With r2SCAN, we obtain for low-temperature monoclinic BaBiO3 (P21/c) (+1% biaxial strain parallel to (001)) a maximum distance from Bi to its first-shell neighbors of 2.325 Å and a perpendicular strain ε_⊥ along the (001) normal of -0.701 %.